Computed values

compound	symmetry	functional	result
MgTi₈O₁₆	P1	r2SCAN+U	elastic constant C11 249 GPa; elastic constant C12 113 GPa; elastic constant C13 118 GPa; elastic constant C22 255 GPa; elastic constant C23 100 GPa; elastic constant C33 255 GPa
ZnPO₃F	P1̄	DFT-r2SCAN	elastic constant C11 127 GPa; elastic constant C12 32.8 GPa; elastic constant C13 28.1 GPa; elastic constant C22 72.6 GPa; elastic constant C23 15.6 GPa; elastic constant C33 25.0 GPa
ZnReF₆	R3̄	DFT-r2SCAN	elastic constant C11 51.7 GPa; elastic constant C12 -1.5 GPa; elastic constant C13 29.5 GPa; elastic constant C33 80.6 GPa; elastic constant C44 41.4 GPa; elastic constant C14 -19.1 GPa
AlPO₄	C2	DFT-r2SCAN	elastic constant C44 10.3 GPa; elastic constant C55 35.8 GPa; elastic constant C66 24.5 GPa; elastic constant C15 -10.5 GPa; elastic constant C25 5.8 GPa; elastic constant C35 -4.8 GPa
MgRhPtAl	F-43m	DFT-r2SCAN	elastic constant C11 183 GPa; elastic constant C12 171 GPa; elastic constant C44 101 GPa
NbSe₃	P2₁/m	r2SCAN+rVV10	elastic constant C44 33.3 GPa; elastic constant C55 25.1 GPa; elastic constant C66 18.9 GPa; elastic constant C15 2.6 GPa; elastic constant C25 5.1 GPa; elastic constant C35 15.9 GPa
Sr₅Sn₂Bi	I4/mcm	DFT-r2SCAN	elastic constant C11 66.4 GPa; elastic constant C12 14.7 GPa; elastic constant C13 17.4 GPa; elastic constant C33 41.1 GPa; elastic constant C44 23.2 GPa; elastic constant C66 27.1 GPa
Sr₃TaO₆	P2₁/c	DFT-r2SCAN	elastic constant C11 175 GPa; elastic constant C12 86.5 GPa; elastic constant C13 72.5 GPa; elastic constant C22 177 GPa; elastic constant C23 64.6 GPa; elastic constant C33 159 GPa
La₃Sn₂O	Pnma	DFT-r2SCAN	elastic constant C44 22.6 GPa; elastic constant C55 30.9 GPa; elastic constant C66 36.5 GPa
Hf₄NbIr₃	I4/mmm	DFT-r2SCAN	elastic constant C11 311 GPa; elastic constant C12 157 GPa; elastic constant C13 136 GPa; elastic constant C33 334 GPa; elastic constant C44 73.4 GPa; elastic constant C66 64.1 GPa
Sr₄GeSe₅	I4	r2SCAN+rVV10	elastic constant C16 -12.0 GPa
C22H28N2O4	P-1	r2SCAN+rVV10	elastic constant C11 32.5 GPa; elastic constant C12 6.6 GPa; elastic constant C13 12.9 GPa; elastic constant C22 33.0 GPa; elastic constant C23 5.3 GPa; elastic constant C33 17.3 GPa